Simulation summary

InSb (F-43m) with Te on 3.12% of the Sb sites (4.5×10²⁰ cm⁻³), periodic array of neutral dopants, at the undoped r2SCAN+rVV10 lattice, no spin-orbit coupling / LAK on r2SCAN geometries (remark: not checked against measurements) / Fermi level position above the conduction band edge of the undoped host in the rigid-band approximation (RBA) at the same electron count: 0.861 eV / density of states at the Fermi energy for a rigid-band model of the pristine host with equal electron density: 2.7e+21 per eV per cm³
CFO(ads) → CF(ads) + O(ads) on Ru(0001) at an O precoverage of 9.8 nm⁻², 1.02 nm² cell / rev-vdW-DF2 (remark: the barrier may be too high, as the path starts above the reactants' lowest state; the layer rearranges into a higher form than its reference, and a lower one may exist) / oxygen-carbon distance in the activated complex (bond being broken): 1.87 Å / ν‡ (magnitude of the imaginary frequency, fixed slab): 548 cm⁻¹ / total net Bader charge of the adsorbed species in the TS geometry: -0.80 e / ΔE_ZPE‡ for the forward reaction: -0.05 eV
one Y atom on a substrate-free 1H-MoTe2 single layer with an isolated Te vacancy in the upper atomic plane of Te / r2SCAN+rVV10 (remark: this method missed its lab check; the highest hop lies on one face, not in the crossing) / energy at the top of the pass-through barrier, relative to the atom far from the sheet: -2.05 eV / transition-state energy for passing through the sheet, relative to bulk Y: 2.28 eV / energy relative to an adatom on the pristine sheet at the transition state for passing through: -0.03 eV
diamond(111), with one H on each top C atom, after adsorbing 2.3 H per nm², reaction H(g) → H(surface), 0.88 nm² cell / HSE06//r2SCAN+rVV10 (remark: r2SCAN+rVV10 missed its lab check on metals; a rebuilt layer, which a real surface needn't reach) / mean reaction energy between zero coverage and this coverage: -1.12 eV
zinc-blende InP [F-43m], S migration by the vacancy mechanism, path: the lowest for long-range travel, on P's site, paired with a vacancy of P, charge +2 / HSE06 (remark: the pair may not be bound; the same calculation in r2SCAN missed its lab check) / volume of migration, defined as +∂E_m/∂p: 7.4 Å3 / rate of change of the diffusion barrier with equibiaxial tensile strain in the (001) plane, lowest value over orientations: -126 meV/% / dE_m/dε for in-plane biaxial strain, (001) plane (ε > 0 in tension, max. over orientations): 140 meV/% / minimum strain derivative of the migration barrier over orientations, uniaxial stress along [110] (tensile strain positive): -92 meV/% / maximum strain derivative of the migration barrier over orientations, uniaxial stress along [110] (tensile strain positive): 74 meV/%
TiN(111) with a complete NH monolayer at the would-be N positions, N atom (bonded to 2 H, and to Ti of the surface) of intact adsorbed NH2, coverage 1.08 per nm² / r2SCAN ΔSCF on r2SCAN+rVV10 geometries (remark: not checked against measurements; an idealized termination; at best metastable, as a reacted form is lower; a bond of the surface opens; the hole is probably overscreened in this small cell) / N 1s BE shift from N with 3 bonded H neighbors in NH3 vapor (WF of the adsorbate-free surface added): -4.22 eV / final-state (FS) term of the N 1s CLS (ref. N bound to 3 H in NH3 gas, adsorbate-free surface WF added): -3.54 eV
substitutional Cu (Ni site) at the (111) twin boundary of NiSi in the MnP structure, 2.63 solute atoms per nm² / r2SCAN + Landauer transport (remark: this method missed its lab check on pure metals' clean boundaries; may not be converged) / added area-specific resistance vs. the undoped boundary: -0.1 fΩ m² / Sharvin-corrected specific resistance: 1.45 fΩ m² / mean electron reflection probability: 47.1 % / Landauer conductance per unit area: 0.3239 ×10¹⁵ S/m²
a-InZnO (In:Zn = 5:1), In atom (bonded to 5 O; 3.22 Å from the defect) at interstitial H (charge -1; as H on metal; nearest metals In at 1.9 Å, In at 2.0 Å, Zn at 2.7 Å, In at 3.2 Å and In at 3.4 Å) / LAK on r2SCAN geometries (remark: such values missed their lab check, which had only other elements; a learned potential made the glass; usually not the lowest form at this charge) / nuclear quadrupole interaction constant C_Q(¹¹⁵In): -298 MHz
cleavage of the Ge–Si bond by aqueous OH⁻ in the Ge(OH)F2-SiH3 cluster model of SiGe, 3 further explicit waters, etchant at 1 mol/L, associative path / B3LYP-D4/C-PCM (remark: this method missed its lab check; ωB97M-V's barriers for Ge and SiGe are far above those from measured etch rates) / G(top) − G(bottom) at 25 °C for the two points that set the ωB97M-V barrier: 168.6 kJ/mol
CH3NCH on IrSi(011) (axes b < a < c), Si termination, precovered with 7.6 Si per nm², 1.57 nm² cell / RPBE//rev-vdW-DF2 (remark: the same calculation in rev-vdW-DF2 missed its lab check on clean surfaces) / formation energy taking CH4(g), NH3(g) and H2(g) as reference states: 1.80 eV / change in adsorbate binding energy from the clean surface (positive = weakened, negative = strengthened): -0.62 eV
monoclinic P21/c Hf0.5Zr0.5O2 with 6.25% cation-site Ba doping and 3.12% of O sites vacant for charge compensation, clamped to the polar phase's (111) plane at -2% biaxial strain, in its own lowest orientation, one quasi-random Hf15Zr15Ba2O62 cell / LDA (remark: not checked against measurements) / total energy difference with respect to the Pca2_1 ferroelectric film: 39.5 meV per formula unit
4H-SiC(0001) with 1 ML OH (one per top Si), reaction O-H* + Si2Cl6 → O-Si(SiCl3)Cl2* + HCl (first ligand exchange; SiCl3 = trichlorosilyl), 0.98 nm² cell / r2SCAN+rVV10 (remark: on the hexagonally stacked one of this polytype's two terraces) / length of the newly formed Si–O bond in the product: 1.61 Å / length of the newly formed H–O bond in the product: 0.97 Å
the transition state of the gas-phase protolysis IrCl3 + HN(CH3)2 → Ir(N(CH3)2)Cl2 + HCl, triplet path / ωB97X-D3(BJ) / H-Cl distance (forming bond): 1.33 Å / Mayer bond order between the bond-forming H and Cl atoms: 0.84
aluminum nitride (AlN), Li_Al–S_N pair, charge +1, spin 1, about Cs symmetry, nucleus: S with 3 Al at 2.22 to 2.25 Å and 1 Li at 2.27 Å, part of the defect, 3.03 Å from the atom with the most spin / DD-PBE0 on HSE06 geometries (remark: the isotropic part lacks core polarization) / isotropic ³³S hyperfine constant: 26.1 MHz / anisotropic ³³S hyperfine parameter b (A∥ = a + 2b): 4.64 MHz
monoclinic hafnia [P2_1/c], Lu_Hf–Zr_Hf pair, charge 0, spin 1/2, about C1 symmetry, nucleus: O with 2 Hf at 2.00 to 2.09 Å and 1 Lu at 2.14 Å, 2.86 Å from the atom with the most spin / r2SCAN on HSE06 geometries / ¹⁷O quadrupolar coupling constant C_Q: 1.20 MHz / Voronoi spin population of the atom: 0.041 electrons
ditantalum nitride (Ta2N) [P-3m1], self-supporting film (orientation (0001), thickness 3.92 nm), 24 atomic layers, both faces Ta-terminated and cut 1.26 Å above the next N layer, 300 K, current along [11-20], by projection on atomic spheres / r²SCAN / fraction of the ballistic conductance carried by layer 1 from the top (Ta): 5.0 % / fraction of the ballistic conductance carried by layer 2 from the top (N): 0.9 % / fraction of the ballistic conductance carried by layer 3 from the top (Ta): 5.1 % / fraction of the ballistic conductance carried by layer 4 from the top (Ta): 4.9 % / fraction of the ballistic conductance carried by layer 5 from the top (N): 1.0 % / fraction of the ballistic conductance carried by layer 6 from the top (Ta): 6.7 %
reduced-density amorphous InGaZnO4 (ρ = 5.24 g cm⁻³), O atom (neighbours Zn at 1.90 Å (which has 4 O), Zn at 2.02 Å (4 O), In at 2.21 Å (5 O), In at 2.56 Å (6 O)), defect-free, quenched sample 7, rearranged to a lower form, 1 eV broadening, energy scale calibrated to ZnO's measured peak / LAK with a full core hole on r2SCAN geometries (remark: not checked against measurements; a learned potential made the glass) / oxygen K-edge photoabsorption cross section at peak 1 of 2: 1.02 Mb / peak absorption cross section at the oxygen K edge (2nd peak out of 2): 0.74 Mb
bare Ir(111), ordered monolayer of the phosphonic acid C18H39O3P (R-PO(OH)2 → RPO3H* + ½ H2, R = octadecyl), 5.24 molecules per nm², 1 per cell / optB88-vdW on rev-vdW-DF2 geometries (remark: this kind of calculation missed its lab check; such changes were mostly too negative; noisy by about 0.05 eV) / work-function modification Δϕ due to the coating: -2.66 eV
Ge(111):H with one H per top Ge, etch step (*Ge)GeHCl2 + H(g) → *Ge• + GeH2Cl2(g) (H• breaking the last Ge-Ge back bond), 1.25 nm² cell / rev-vdW-DF2//r2SCAN+rVV10 (remark: not checked against measurements) / energy of reaction at the most favorable site found, from isolated reactants to desorbed products: -0.96 eV
bilayer of GaSe-type Ga2SSe (S-Ga-Ga-Se from the bottom) on GaS in AbbA CaaC stacking, sites lettered from the bottom, anions in capitals, strained to a common lattice / HSE06-D3(BJ) on r2SCAN+rVV10 geometries (remark: not checked against measurements; sensitive to the layer spacing, which this method didn't relax) / E_rel (reference: AbbA BccB stacking): 0.25 meV per unit cell
H3PO4-mediated Ge–O cleavage of Ge(OH)2F-OSiH3 in water (cluster model for the oxide of SiGe), 3 further explicit waters, etchant at 1 mol/L, an alternative to the lowest path found, associative path / r2SCAN-D4/SMD//B3LYP-D4 (remark: this method missed its lab check) / effective activation Gibbs energy at 25 °C (maximum rise above the lowest preceding minimum, reactants included): 59.5 kJ/mol
a-GaZnO (Ga:Zn = 5:1), O atom (bonded to 3 Ga at 1.86 to 1.90 Å), defect-free, quenched sample 8 / r2SCAN with semicore states (remark: such values missed their lab check; a learned potential made the glass) / NQCC C_Q for ¹⁷O: 5.73 MHz
polar Pca2₁ phase of Hf0.5Zr0.5O2 with 12.5 cat.% Sc and compensating vacancies on 3.12% of O sites, (001) film at +2% biaxial strain, one quasi-random Hf14Zr14Sc4O62 cell, uniform polarization reversal with oxygen crossing the cation planes, through Pbcm / r2SCAN+rVV10 / volume per cation at the transition state: 33.63 Å3 / calculated E_gap (at the transition state): 3.65 eV
α-cristobalite SiO2(101) slab with 4.9 single Si–OH groups per square nanometer of surface, reaction O-WF5* + Me2NNH2 → O-WF4(NHNMe2)* + HF (co-reactant's ligand exchange; following O-H* + WF6 → O-WF5* + HF; the grafted W is bonded to one O of the surface), 1.63 nm² cell / r2SCAN+rVV10 / TS bond length of the new W-N bond: 2.08 Å / TS bond length of the new H-O bond: 1.17 Å / TS bond length of the new H-F bond: 1.12 Å / TS bond length of the scissile N-H bond: 1.33 Å / TS bond length of the scissile O-H bond: 1.23 Å / TS bond length of the scissile W-F bond: 2.35 Å
reaction of Si(NH2)3(NHSiF3) with H3PO4 in aqueous solution to form Si(NH2)4 and SiF3(OP(O)(OH)2), undissociated molecules at 1 mol/L in pure water, no explicit solvent / DLPNO-CCSD(T)/CBS//B3LYP-D4 plus ωB97M-V/SMD solvation (remark: checked against only a few measurements) / G(products) − G(reactants) at 25 °C: 1.1 kJ/mol
a-InGaO (In:Ga = 1:2), O atom (bonded to 1 In and 2 Ga; 3.26 Å from the defect) at an O vacancy (charge 0; the missing O was bonded to 2 In and 1 Ga; nearest metals Ga at 1.6 Å, In at 1.7 Å, In at 2.7 Å, In at 2.9 Å and Ga at 3.4 Å) / r²SCAN (remark: such values missed their lab check; a learned potential made the glass) / NQCC C_Q for ¹⁷O: 6.17 MHz / η_Q: 0.27
a-InZnO (In:Zn = 1:1), Zn atom (bonded to 4 O at 1.92 to 2.03 Å) (the 2nd highest in coupling of 3 such), defect-free, quenched sample 7 / r2SCAN with semicore states (remark: such values missed their lab check; a learned potential made the glass) / ⁶⁷Zn quadrupolar coupling constant C_Q: -15.9 MHz
Si0.5Ge0.5(100) decorated with OH on each dimer's Si atom and H on its Ge atom, zigzag along the row, band of the bend of GeH bonded to Ge and two Si (2 modes per cell) at the reacting site before the step O-H* + SiMe3(NMe2) → O-SiMe3* + HNMe2, 1.2 nm² cell / rev-vdW-DF2 (remark: one random arrangement of the alloy) / intensity-weighted harmonic frequency ΣI_iω_i/ΣI_i: 531 cm⁻¹
monoclinic gallium(III) oxide, Cl_O–Li_Ga pair, charge 0, spin 1/2, on the Ga site with 4 O at a mean 1.84 Å and the O site with 3 Ga at a mean 1.91 Å, about C1 symmetry, nucleus: Ga with 4 O at 1.83 to 1.86 Å, 3.28 Å from the atom with the most spin / DD-PBE0 on HSE06 geometries (remark: the sign means little, as η is near 1) / ⁶⁹Ga quadrupole coupling constant: 17.8 MHz
amorphous Ga-Zn oxide (Ga:Zn = 2:1), Ga atom (bonded to 4 O at 1.82 to 1.88 Å) (the highest in coupling of 4 such), defect-free, quenched sample 3 / LAK on r2SCAN geometries (remark: such values missed their lab check; a learned potential made the glass) / nuclear quadrupole coupling constant C_Q of ⁷¹Ga: 18.8 MHz
gaseous Ni(EtCp), name: (ethylcyclopentadienyl)nickel / G0W0@ωB97X-D3(BJ)//ωB97X-D3(BJ) (remark: not checked against measurements) / binding energy of occupied level 7, counted from the highest, with levels of like energy grouped: 8.4 eV / binding energy of occupied level 8, counted from the highest, with levels of like energy grouped: 8.6 eV / binding energy of occupied level 9, counted from the highest, with levels of like energy grouped: 8.8 eV / binding energy of occupied level 10, counted from the highest, with levels of like energy grouped: 9.1 eV / binding energy of occupied level 11, counted from the highest, with levels of like energy grouped: 9.3 eV / binding energy of occupied level 12, counted from the highest, with levels of like energy grouped: 9.5 eV
niobium diboride (NbB2) [P6/mmm], one Cl atom captured by the Nb monovacancy, Cl next to 10 B and 2 Nb / PBEsol on rescaled r2SCAN geometries (remark: not checked against measurements; the real crystal is probably full of vacancies, unlike this ideal one; the small cell strains the interstitial, raising its energy) / vacancy trapping energy of interstitial chlorine neglecting zero-point energy (positive when trapping is favorable): 5.51 eV / energy released when the vacancy captures an interstitial Cl atom (positive if exothermic, with r²SCAN zero-point correction): 5.54 eV